First-principles data

| compound | space group | case | theory | remark | result |
|---|---|---|---|---|---|
| ordered Hf0.25Zr0.75Sb0.5P0.5 | P3m1, #156 | biaxial ε_∥ = -1%, (10-10) plane | HSE06 | - | N(E) within ~0.2 eV of E_F 0.187 states/eV per atom; energy difference ΔE with respect to the unstrained lattice 2.829 meV atom⁻¹; mean in-plane stress σ_∥ (positive = tensile) -2.243 GPa |
| UCoGa5 | P4/mmm, #123 | - | PBEsol+SOC | - | N(E) within ~0.2 eV of E_F 0.834 states/eV per atom |
| Ni3AgCu2Al2 | Pmmm, #47 | in the Pt3AgCu2Al2 lattice | rMGGAC | - | N(E) within ~0.2 eV of E_F 0.486 states/eV per atom |
| V7Cu | I4/mmm | - | LDA (VWN) | - | N(E) within ~0.2 eV of E_F 1.223 states/eV per atom |
| PdAu2Zn5 | I4/mmm, #139 | - | OFR2 | - | N(E) within ~0.2 eV of E_F 0.216 states/eV per atom |
| Sc4AsSb2Bi | P2/m, #10 | at p = 1 GPa | SOGGA | - | N(E) within ~0.2 eV of E_F 0.194 states/eV per atom |
| MoRu3Ni2 | Amm2, #38 | - | LDA | - | N(E) within ~0.2 eV of E_F 1.049 states/eV per atom |
| Nb3Ti2Mo2 | R-3m | - | r²SCAN+rVV10 | - | N(E) within ~0.2 eV of E_F 1.084 states/eV per atom |
| In3Au2Sb3P2 | C2/m, #12 | - | PBEsol | - | N(E) within ~0.2 eV of E_F 0.432 states/eV per atom |
| TiNb4 | I4/m, #87 | at p = 3 GPa | OFR2 | - | N(E) within ~0.2 eV of E_F 1.556 states/eV per atom |
| Zr3TiC2Sn2 | P3m1 | +3.6% uniaxial strain along [11-20], other dimensions held | r²SCAN+SOC | - | N(E) within ~0.2 eV of E_F 0.418 states/eV per atom |
| Sc4RuAg3 | P4/mmm, #123 | - | PBEsol | - | N(E) within ~0.2 eV of E_F 0.782 states/eV per atom; G_VRH 39.28 GPa; Young's modulus (Voigt–Reuss–Hill average) 104.5 GPa; stiffness matrix element C11 157.6 GPa; stiffness matrix element C12 72.39 GPa; stiffness matrix element C13 86.58 GPa |
| Ca2Ni3As | R-3m, #166 | - | r2SCAN | - | N(E) within ~0.2 eV of E_F 0.541 states/eV per atom |
| LaZrP2 | R-3m, #166 | - | SCAN+rVV10 | - | N(E) within ~0.2 eV of E_F 0.386 states/eV per atom; avg. Fermi velocity v_F 6.186 10⁵ m/s |
| Pd4In3Sn2Sb | P3m1 | on the lattice of Au4In3Sn2Sb | r2SCAN | - | N(E) within ~0.2 eV of E_F 0.381 states/eV per atom |
| Co6CuAg | Pmm2 | - | r²SCAN+rVV10 | - | N(E) within ~0.2 eV of E_F 0.666 states/eV per atom; degree of spin polarisation around E_F -57.63 %; maximum atom-resolved spin moment 2.043 μB |
| Fr3Bi | P6_3/mmc, #194 | - | mBEEF | - | N(E) within ~0.2 eV of E_F 0.578 states/eV per atom |
| WCo3 | Pm-3n, #223 | non-spin-polarized | PBEsol | - | N(E) within ~0.2 eV of E_F 2.240 states/eV per atom; E − E(FM start) 86.08 meV per Co atom |
| HfMnCrO6 | P312, #149 | in the TiMnCrO6 lattice | r2SCAN | - | N(E) within ~0.2 eV of E_F 0.381 states/eV per atom; degree of spin polarisation around E_F 100 %; maximum atom-resolved spin moment 2.752 μB |
| rocksalt yttrium monoselenide | Fm-3m, #225 | - | HSE06 | - | N(E) within ~0.2 eV of E_F 0.424 states/eV per atom; avg. Fermi velocity v_F 10.01 10⁵ m/s |
| ordered In0.5Al0.5BP2 | P3m1, #156 | biaxial ε_∥ = -4.5%, (0001) plane | PBEsol | - | N(E) within ~0.2 eV of E_F 0.337 states/eV per atom; energy difference ΔE with respect to the unstrained lattice 39.52 meV atom⁻¹; mean in-plane stress σ_∥ (positive = tensile) -7.147 GPa |
| ScNi2 | Fd-3m | at 5 GPa | LDA | - | N(E) within ~0.2 eV of E_F 0.640 states/eV per atom |
| Ca2N2Br | C2/c, #15 | biaxial ε_∥ = +1%, (010) plane | LDA | doubtful: the average over energy may be far from the value at the Fermi level itself, and can even change the other way | N(E) within ~0.2 eV of E_F 0.414 states/eV per atom |
| SnSeTe | C2/m, #12 | (100) biaxial strain, ε_∥ = +1%, ε_⊥ = 0 | OFR2 | doubtful: the average over energy may be far from the value at the Fermi level itself, and can even change the other way | N(E) within ~0.2 eV of E_F 0.431 states/eV per atom |